{"formula": "a-In–Ga–Zn–O with cation ratio In:Ga:Zn = 10:1:1", "case": "O atom (bonded to 3 In and 1 Ga; 2.77 Å from the defect) at an O vacancy holding one H (charge -1; as H on metal; the missing O was bonded to 4 In; nearest metals In at 2.0 Å, In at 2.5 Å, In at 2.5 Å, Ga at 2.7 Å and In at 3.2 Å)", "xc": "HSE06 on r2SCAN geometries", "remark": "such values missed their lab check; a learned potential made the glass; it may ionize in a larger cell; metals trap two of the electrons, and in HSE06 such forms are almost never as stable as charge +1; includes a lasting rearrangement of the glass", "quadrupole coupling C_Q of ¹⁷O [MHz]": 5.06}
{"formula": "gallium zinc oxide (amorphous, 1 Ga per 1 Zn)", "case": "O atom (bonded to 1 Ga and 2 Zn at 1.84 to 1.88 Å), pristine, quenched model 3", "xc": "HSE06 on r2SCAN geometries", "remark": "such values missed their lab check; a learned potential made the glass", "quadrupole coupling C_Q of ¹⁷O [MHz]": 5.14}
{"formula": "a-In–Ga–Zn–O with cation ratio In:Ga:Zn = 1:1:4", "case": "O atom (bonded to 1 Ga and 3 Zn at 1.90 to 2.10 Å), pristine, quenched model 6", "xc": "r²SCAN", "remark": "such values missed their lab check; a learned potential made the glass", "quadrupole coupling C_Q of ¹⁷O [MHz]": -2.01, "field-gradient asymmetry η": 0.42}
{"formula": "amorphous-phase Ga₂O₃", "case": "O atom (bonded to 3 Ga; 2.74 Å from the defect) at interstitial H (charge -1; as a hydroxyl; nearest metals Ga at 2.4 Å, Ga at 2.6 Å, Ga at 3.0 Å, Ga at 3.4 Å and Ga at 3.4 Å)", "xc": "HSE06 on r2SCAN geometries", "remark": "such values missed their lab check; a learned potential made the glass; metals trap two of the electrons; includes a lasting rearrangement of the glass", "quadrupole coupling C_Q of ¹⁷O [MHz]": 5.84}
{"formula": "amorphous In-Ga-Zn oxide (In:Ga:Zn = 2:3:1)", "case": "O atom (bonded to 3 In and 1 Ga; 2.73 Å from the defect) at interstitial H (charge +1; as a hydroxyl; nearest metals In at 2.5 Å, In at 2.6 Å, In at 2.8 Å, In at 2.9 Å and Ga at 3.1 Å)", "xc": "r²SCAN", "remark": "such values missed their lab check; a learned potential made the glass", "quadrupole coupling C_Q of ¹⁷O [MHz]": 2.74, "field-gradient asymmetry η": 0.55}
{"formula": "gallium zinc oxide (amorphous, 5 Ga per 1 Zn)", "case": "O atom (bonded to 2 Ga and 1 Zn; 2.77 Å from the defect) at an O vacancy with one H 2.4 Å away (charge -1; as H on metal; the missing O was bonded to 3 Ga; the metals nearest to the vacant site are Ga at 1.5 Å, Ga at 1.7 Å, Ga at 2.1 Å, Ga at 3.1 Å and Zn at 3.4 Å)", "xc": "r²SCAN", "remark": "such values missed their lab check; a learned potential made the glass; metals trap two of the electrons", "quadrupole coupling C_Q of ¹⁷O [MHz]": 5.46, "field-gradient asymmetry η": 0.45}
{"formula": "indium gallium oxide (amorphous, 2 In per 1 Ga)", "case": "O atom (bonded to 3 In and 1 Ga; 3.78 Å from the defect) at an O vacancy holding two H (charge 0; as two H on metals; the missing O was bonded to 1 In and 2 Ga; nearest metals Ga at 2.0 Å, Ga at 2.1 Å, In at 2.4 Å, In at 2.9 Å and Ga at 3.6 Å)", "xc": "HSE06 on r2SCAN geometries", "remark": "such values missed their lab check; a learned potential made the glass", "quadrupole coupling C_Q of ¹⁷O [MHz]": -2.93}
{"formula": "indium gallium oxide (amorphous, 1 In per 5 Ga)", "case": "O atom (bonded to 1 In and 2 Ga; to 1 In and 3 Ga without the defect; 2.46 Å from the defect) at an O vacancy (charge +2; the missing O was bonded to 1 In and 2 Ga; nearest metals Ga at 2.5 Å, In at 2.7 Å, In at 3.4 Å, Ga at 3.6 Å and Ga at 3.7 Å)", "xc": "HSE06 on r2SCAN geometries", "remark": "such values missed their lab check; a learned potential made the glass; includes a lasting rearrangement of the glass", "quadrupole coupling C_Q of ¹⁷O [MHz]": 5.26}
{"formula": "indium zinc oxide (amorphous, 2 In per 1 Zn)", "case": "O atom (bonded to 3 In and 1 Zn; 2.97 Å from the defect) at two interstitial H from a split H2 (charge 0; as one H on metal and a hydroxyl; the metals nearest to either H are Zn at 1.7 Å, In at 2.1 Å, In at 2.6 Å, In at 2.8 Å and In at 2.9 Å)", "xc": "HSE06 on r2SCAN geometries", "remark": "such values missed their lab check; a learned potential made the glass", "quadrupole coupling C_Q of ¹⁷O [MHz]": 3.24}
{"formula": "indium zinc oxide (amorphous, 1 In per 3 Zn)", "case": "O atom (bonded to 1 In and 3 Zn; 2.81 Å from the defect) at interstitial H (charge -1; as a hydroxyl; nearest metals In at 2.6 Å, Zn at 2.7 Å, In at 2.7 Å, Zn at 2.9 Å and Zn at 2.9 Å)", "xc": "r²SCAN", "remark": "such values missed their lab check; a learned potential made the glass; it may ionize in a larger cell; metals trap two of the electrons, and in HSE06 such forms are almost never as stable as charge +1; includes a lasting rearrangement of the glass; the sign means little, as η is near 1", "quadrupole coupling C_Q of ¹⁷O [MHz]": 2.89, "field-gradient asymmetry η": 0.99}
{"formula": "a-In–Ga–Zn–O with cation ratio In:Ga:Zn = 2:1:3", "case": "O atom (bonded to 2 Ga and 1 Zn at 1.82 to 2.09 Å), pristine, quenched model 7", "xc": "HSE06 on r2SCAN geometries", "remark": "such values missed their lab check; a learned potential made the glass", "quadrupole coupling C_Q of ¹⁷O [MHz]": 5.69}
{"formula": "amorphous In-Ga-Zn oxide (In:Ga:Zn = 3:1:1)", "case": "O atom (bonded to 1 In and 2 Ga; to 2 In and 2 Ga without the defect; 3.63 Å from the defect) at an O vacancy (charge 0; the missing O was bonded to 4 In; nearest metals In at 1.8 Å, In at 1.9 Å, In at 2.3 Å, In at 2.8 Å and Zn at 3.8 Å)", "xc": "r²SCAN", "remark": "such values missed their lab check; a learned potential made the glass; the structure isn't a minimum in HSE06; includes a lasting rearrangement of the glass; the sign means little, as η is near 1", "quadrupole coupling C_Q of ¹⁷O [MHz]": -3.64, "field-gradient asymmetry η": 0.98}
{"formula": "low-density amorphous InGaZnO₄ (5.24 g/cm³)", "case": "O atom (bonded to 2 In and 1 Zn; 3.96 Å from the defect) at interstitial H (charge +1; as a hydroxyl; nearest metals Ga at 2.4 Å, Ga at 2.6 Å, In at 2.8 Å, In at 3.1 Å and Zn at 3.3 Å)", "xc": "LAK on r2SCAN geometries", "remark": "such values missed their lab check; a learned potential made the glass; includes a lasting rearrangement of the glass", "quadrupole coupling C_Q of ¹⁷O [MHz]": 5.29}
{"formula": "indium zinc oxide (amorphous, 5 In per 1 Zn)", "case": "O atom (bonded to 4 In; 3.52 Å from the defect) at an O vacancy with one H 2.1 Å away (charge -1; as H on metal; the missing O was bonded to 3 In; the metals nearest to the vacant site are In at 1.7 Å, In at 1.8 Å, In at 2.2 Å, In at 3.6 Å and In at 3.9 Å)", "xc": "r²SCAN", "remark": "such values missed their lab check; a learned potential made the glass; the structure isn't a minimum in HSE06; metals trap two of the electrons, and in HSE06 such forms are almost never as stable as charge +1", "quadrupole coupling C_Q of ¹⁷O [MHz]": 1.68, "field-gradient asymmetry η": 0.51}
{"formula": "a-In–Ga–Zn–O with cation ratio In:Ga:Zn = 1:1:2", "case": "O atom (bonded to 1 Ga and 3 Zn at 1.87 to 2.02 Å), pristine, quenched model 8", "xc": "HSE06 on r2SCAN geometries", "remark": "such values missed their lab check; a learned potential made the glass", "quadrupole coupling C_Q of ¹⁷O [MHz]": -1.82}
{"formula": "a-In–Ga–Zn–O with cation ratio In:Ga:Zn = 1:2:1", "case": "O atom (bonded to 3 In and 1 Ga; 2.78 Å from the defect) at an O vacancy with two H 2.2 and 4.7 Å away (charge +2; as one H on metal and a hydroxyl; the missing O was bonded to 2 In, 1 Ga and 1 Zn; the metals nearest to the vacant site are Zn at 2.0 Å, Ga at 2.1 Å, In at 2.5 Å, In at 2.9 Å and Ga at 3.2 Å)", "xc": "HSE06 on r2SCAN geometries", "remark": "such values missed their lab check; a learned potential made the glass", "quadrupole coupling C_Q of ¹⁷O [MHz]": 2.06}
{"formula": "amorphous In-Ga oxide (In:Ga = 3:1)", "case": "O atom (bonded to 3 In and 1 Ga; to 4 In without the defect; 3.63 Å from the defect) at interstitial H (charge -1; as a hydroxyl; nearest metals Ga at 2.4 Å, In at 2.4 Å, In at 2.5 Å, In at 2.7 Å and In at 3.5 Å)", "xc": "HSE06 on r2SCAN geometries", "remark": "such values missed their lab check; a learned potential made the glass; metals trap two of the electrons, and in HSE06 such forms are almost never as stable as charge +1; includes a lasting rearrangement of the glass", "quadrupole coupling C_Q of ¹⁷O [MHz]": 1.32}
{"formula": "indium gallium oxide (amorphous, 1 In per 1 Ga)", "case": "O atom (bonded to 2 In and 1 Ga; 3.97 Å from the defect) at an O vacancy (charge +2; the missing O was bonded to 1 In and 2 Ga; nearest metals Ga at 1.8 Å, In at 1.9 Å, Ga at 2.9 Å, Ga at 3.2 Å and In at 3.7 Å)", "xc": "HSE06 on r2SCAN geometries", "remark": "such values missed their lab check; a learned potential made the glass", "quadrupole coupling C_Q of ¹⁷O [MHz]": 4.73}
{"formula": "amorphous In-Ga-Zn oxide (In:Ga:Zn = 5:1:3)", "case": "O atom (bonded to 3 In and 1 Zn at 1.94 to 2.36 Å), defect-free, quenched sample 5", "xc": "HSE06 on r2SCAN geometries", "remark": "such values missed their lab check; a learned potential made the glass", "quadrupole coupling C_Q of ¹⁷O [MHz]": 2.35}
{"formula": "amorphous In-Ga oxide (In:Ga = 1:2)", "case": "O atom (bonded to 1 In and 2 Ga; 2.82 Å from the defect) at interstitial H (charge -1; as a hydroxyl; nearest metals Ga at 2.5 Å, Ga at 2.5 Å, Ga at 2.5 Å, Ga at 2.6 Å and In at 2.8 Å)", "xc": "HSE06 on r2SCAN geometries", "remark": "such values missed their lab check; a learned potential made the glass; metals trap two of the electrons, and in HSE06 such forms are almost never as stable as charge +1; includes a lasting rearrangement of the glass", "quadrupole coupling C_Q of ¹⁷O [MHz]": 2.87}
{"formula": "a-In–Ga–Zn–O with cation ratio In:Ga:Zn = 5:1:6", "case": "O atom (bonded to 1 In and 3 Zn; 3.35 Å from the defect) at an O vacancy with one H 2.1 Å away (charge -1; as H on metal; the missing O was bonded to 2 In and 2 Zn; the metals nearest to the vacant site are In at 1.4 Å, Zn at 2.2 Å, Zn at 2.6 Å, Zn at 2.7 Å and In at 2.7 Å)", "xc": "LAK on r2SCAN geometries", "remark": "such values missed their lab check; a learned potential made the glass; the structure isn't a minimum in HSE06; it may ionize in a larger cell; metals trap two of the electrons, and in HSE06 such forms are almost never as stable as charge +1", "quadrupole coupling C_Q of ¹⁷O [MHz]": 1.34}
{"formula": "indium zinc oxide (amorphous, 1 In per 2 Zn)", "case": "O atom (bonded to 3 In and 1 Zn; 3.94 Å from the defect) at an O vacancy holding one H (charge +1; as H on metal; the missing O was bonded to 4 Zn; nearest metals Zn at 1.9 Å, Zn at 1.9 Å, Zn at 2.0 Å, Zn at 2.5 Å and Zn at 3.5 Å)", "xc": "HSE06 on r2SCAN geometries", "remark": "such values missed their lab check; a learned potential made the glass", "quadrupole coupling C_Q of ¹⁷O [MHz]": -1.94}
{"formula": "a-In–Ga–Zn–O with cation ratio In:Ga:Zn = 2:1:2", "case": "O atom (bonded to 1 In and 3 Zn at 1.91 to 2.06 Å), pristine, quenched model 6", "xc": "r²SCAN", "remark": "such values missed their lab check; a learned potential made the glass", "quadrupole coupling C_Q of ¹⁷O [MHz]": 2.87, "field-gradient asymmetry η": 0.76}
{"formula": "a-In–Ga–Zn–O with cation ratio In:Ga:Zn = 1:4:1", "case": "O atom (bonded to 3 Ga at 1.86 to 2.07 Å), pristine, quenched model 4", "xc": "r²SCAN", "remark": "such values missed their lab check; a learned potential made the glass", "quadrupole coupling C_Q of ¹⁷O [MHz]": 5.69, "field-gradient asymmetry η": 0.11}
{"formula": "amorphous In-Zn oxide (In:Zn = 1:1)", "case": "O atom (bonded to 2 In and 2 Zn; 3.13 Å from the defect) at an O vacancy (charge 0; the missing O was bonded to 3 In; nearest metals In at 2.0 Å, In at 2.3 Å, In at 2.6 Å, Zn at 3.2 Å and Zn at 3.3 Å)", "xc": "LAK on r2SCAN geometries", "remark": "such values missed their lab check; a learned potential made the glass; it may ionize in a larger cell", "quadrupole coupling C_Q of ¹⁷O [MHz]": 2.45}
{"formula": "gallium zinc oxide (amorphous, 2 Ga per 1 Zn)", "case": "O atom (neighbours Ga at 1.89 Å (which has 5 O), Ga at 1.90 Å (4 O), Zn at 2.02 Å (4 O), Zn at 2.09 Å (4 O); 3.89 Å from the defect) at an O vacancy (charge +2; the missing O was bonded to 2 Ga and 2 Zn; nearest metals Ga at 2.1 Å, Ga at 2.3 Å, Zn at 2.4 Å, Zn at 2.7 Å and Ga at 3.6 Å)", "xc": "r²SCAN", "remark": "such values missed their lab check; a learned potential made the glass; the sign means little, as η is near 1", "quadrupole coupling C_Q of ¹⁷O [MHz]": 2.27, "field-gradient asymmetry η": 0.88}
{"formula": "gallium zinc oxide (amorphous, 1 Ga per 2 Zn)", "case": "O atom (bonded to 2 Ga and 1 Zn; 3.32 Å from the defect) at an O vacancy holding two H (charge +2; as one H on metal and a hydroxyl; the missing O was bonded to 4 Zn; nearest metals Zn at 1.8 Å, Zn at 1.9 Å, Zn at 2.1 Å, Zn at 2.4 Å and Zn at 3.4 Å)", "xc": "r²SCAN", "remark": "such values missed their lab check; a learned potential made the glass", "quadrupole coupling C_Q of ¹⁷O [MHz]": 4.58, "field-gradient asymmetry η": 0.57}
{"formula": "a-In–Ga–Zn–O with cation ratio In:Ga:Zn = 1:3:2", "case": "O atom (bonded to 2 In and 2 Ga; 3.17 Å from the defect) at interstitial H (charge -1; as a hydroxyl; nearest metals Ga at 2.5 Å, Zn at 2.5 Å, Zn at 2.6 Å, Ga at 2.7 Å and In at 2.9 Å)", "xc": "HSE06 on r2SCAN geometries", "remark": "such values missed their lab check; a learned potential made the glass; metals trap two of the electrons, and in HSE06 such forms are almost never as stable as charge +1; includes a lasting rearrangement of the glass", "quadrupole coupling C_Q of ¹⁷O [MHz]": -3.30}
{"formula": "a-In–Ga–Zn–O with cation ratio In:Ga:Zn = 1:3:6", "case": "O atom (bonded to 1 Ga and 3 Zn; 3.65 Å from the defect) at an O vacancy holding one H (charge +1; as H on metal; the missing O was bonded to 1 Ga and 2 Zn; nearest metals Zn at 1.8 Å, Ga at 1.8 Å, Ga at 2.8 Å, Zn at 2.9 Å and Zn at 3.4 Å)", "xc": "LAK on r2SCAN geometries", "remark": "such values missed their lab check; a learned potential made the glass", "quadrupole coupling C_Q of ¹⁷O [MHz]": 5.16}